First-principles data

adsorbed CH3CH(CH3)OH on chd-precovered (1.9 nm⁻²) Ru(0001), 1.59 nm² cell, chd: 1,3-cyclohexadiene by RPBE//rev-vdW-DF2 (remark: the same calculation in rev-vdW-DF2 missed its lab check on clean surfaces) -> E_ad (negative = bound) 0.29 eV